Calculated properties

α-cristobalite SiO2(101) with 4.9 single silanols per nm², reaction O-Ta(OEt)4* + H2O → O-Ta(OH)(OEt)3* + EtOH (co-reactant's ligand exchange; following O-H* + Ta(OEt)5 → O-Ta(OEt)4* + EtOH; the grafted Ta is bonded to one O and one OH of the surface), 1.63 nm² cell by r2SCAN+rVV10 → new Ta-O bond length in the product 1.98 angstrom, new H-O bond length in the product 1.00 angstrom